{"compound": "bare amorphous HfO2", "system": "reaction [C6H5N]H* + HfCl4 → [C6H5N]HfCl3* + HCl at a full inhibitor layer of aniline (bound by aniline → C6H6N* + H*; 1.7 per nm²), less one molecule per cell,, 1.19 nm² cell, gas at 10 Pa", "method": "transition-state theory on optB88-vdW//r2SCAN+rVV10", "remark": "not checked against measurements; from a constrained structure, not a true saddle; one patch of a glass that a learned potential made; the reference layer relaxed to a lower form; the true top may be higher; with estimated vibrations", "log10 of the site-normalised net rate (s⁻¹) at 150 °C, parallel reactions not considered": -8.2, "log10 of the site-normalised net rate (s⁻¹) at 250 °C, parallel reactions not considered": -4.2, "log10 of the site-normalised net rate (s⁻¹) at 350 °C, parallel reactions not considered": -1.4}